Simulation summary

Calculations on the (11-20) surface of PtPdNi2Si2 (P3m1) (7.7 Å film) with MACE-MPA-0 (machine-learned potential) yield a surface formation energy of 1.37 J m-2. Calculations on a W atom occupying a Zr lattice site in tetragonal BaZrAg2Sb4 (P4mm) (1/4 substitution) with LDA yield a DOS within ~0.4 eV of EF of 0.430 states/eV per atom. With PBEsol, we obtain for a neutral vacant Sr site in MgCu2-type SrAl2 (supercell of 48 atoms) (remark: doubtful: the average over energy may be far from the value at the Fermi level itself, and can even change the other way) a DOS within ~0.4 eV of EF of 0.550 states/eV per atom. With LDA, we obtain for D0a Cu3Al (remark: doubtful: it includes the strain energy of another functional's geometry) an E_form of -0.18 eV per atom. Experiment gives Cu3Al (phase not stated) a formation enthalpy of -16.8 kcal/mol (298 K).